We ran DFT-r2SCAN on the (110) surface plane of Hf₃TiIn intermetallic (Cmcm) (thickness t = 8.1 Å) and found that its work function is 3.84 eV. We ran DFT-PBEsol on the (10-10) surface plane of MgGdAg intermetallic (P-62m) (thickness t = 6.6 Å) (remark: not the ground state; doubtful: the cell's symmetry or starting geometry may have kept it from a lower structure) and found that its work function is 3.25 eV. We ran DFT-r2SCAN on a sheet of Ta2Te3 and found that its work function is 4.78 eV. When the (110) surface of Ni4AgAl5 (P4/mmm) (8.1 Å film) is calculated with DFT-PBEsol, the work function is 4.72 eV. We ran TM on the (010) surface plane of chromium nickel boride (Cr₂NiB₂) (Immm) (thickness t = 10.8 Å) and found that its work function is 5.37 eV. When a (100)-oriented film of hafnium iridium silicide (Hf₂IrSi₂) (~8 Å thick, indexed on the ordered crystal's axes) is calculated with DFT-HSE06, the work function is 4.37 eV. When a (001)-oriented film of Ag₄Cu₅ intermetallic (approx. thickness: 12 Å, orientation: {531} (parent cubic basis), substitution: Pt for outermost Ag) is calculated with optB88-vdW, the work function is 5.11 eV. We ran DFT-PBEsol on the (110) surface of Ba3Mg4La (P4/mmm) (5.9 Å film) (remark: doubtful: this method may have relaxed the cell to another structure than the given one) and found that its work function is 2.60 eV. When the (100) surface of MgAuCu2 (I4/mmm) (3.9 Å film) is calculated with DFT-HSE06, the work function is 3.99 eV. We ran HSE03 on the (11-20) surface of BaSrPt (P3m1) (8.8 Å film) and found that its work function is 2.56 eV. We ran DFT-PBEsol on the (10-10) surface plane of IrZnGa intermetallic (P-62m) (thickness t = 20.5 Å) and found that its work function is 4.73 eV. We ran DFT-r2SCAN on the (110) surface plane of Au₃In₂Bi₂ intermetallic (C2/m) (thickness t = 4.1 Å) (remark: doubtful: the cells may differ in a second way, such as a distortion that only some of them made, so their differences needn't come from the stated change) and found that its work function is 4.41 eV. We ran DFT-HSE06 on the (11-20) surface plane of ZrHf₂C₂N (P3m1) (thickness t = 8.1 Å) and found that its work function is 3.19 eV. When a (001)-oriented film of WCr intermetallic (approx. thickness: 13 Å, orientation: {110} (parent cubic basis), substitution: V for outermost Cr) is calculated with DFT-PBEsol, the work function is 4.96 eV. We ran WC on the (001) surface plane of Hf₃ZnGa₃ intermetallic (C2/m) (thickness t = 12.3 Å) and found that its work function is 4.00 eV. We ran vdW-DF-C09 on a (110)-oriented film of ScNi intermetallic (approximately 9 Å thick, with Cu on the outermost Ni sites) and found that its work function is 3.02 eV. We ran MS1 on a (001)-oriented film of zirconium tungsten silicide (ZrWSi) (slab thickness of about 8 Å, indexed in the ordered cell, Zr atoms nearest the surface replaced with Hf) and found that its work function is 4.29 eV. We ran DFT-PBEsol on the (11-20) surface plane of Co₂PtNiCu₄ intermetallic (P3m1) (thickness t = 6.4 Å) and found that its work function is 4.75 eV. When a sheet of Hf3TaSe4Te4 (Cm) (1 layer) is calculated with rev-vdW-DF2, the work function is 4.90 eV. We ran DFT-r2SCAN on the (010) surface plane of cobalt phosphosulphide (CoPS) (Pmn2₁) (thickness t = 13.1 Å) and found that its work function is 5.19 eV. We ran DFT-HSE06 on the (101) surface plane of Sr₄CaZn intermetallic (P4/mmm) (thickness t = 11.5 Å) and found that its work function is 2.56 eV. When the (110) surface plane of HfRhPdSn intermetallic (F-43m) (thickness t = 6.9 Å) is calculated with v2-sregTM, the work function is 4.20 eV. When a (110)-oriented film of titanium zinc germanide (Ti₂ZnGe₃) (slab thickness of about 8 Å, indexed in the ordered cell, Ti atoms nearest the surface replaced with Mn) is calculated with DFT-PBEsol, the work function is 4.52 eV. We ran WC on the (10-11) surface plane of Nb₃W₄ intermetallic (R-3m) (thickness t = 7.7 Å) and found that its work function is 3.87 eV.